Simulation summary

Formula & System & Theory & Remark & ⁶⁹Ga principal hyperfine coupling constant (smallest in magnitude) [MHz] & Intermediate-magnitude principal value of the ⁶⁹Ga hyperfine tensor [MHz] & Principal value of A(⁶⁹Ga) with the greatest magnitude [MHz] \\
\hline
alpha-GaN & Fe_Ga–V_N center, charge +2, spin 2, about Cs symmetry, nucleus: Ga with 4 N at 1.93 to 1.96 Å, 3.21 Å from the atom with the most spin, mean of 2 alike & HSE & the isotropic part lacks core polarization & 12.4 & 13.2 & 16.7 \\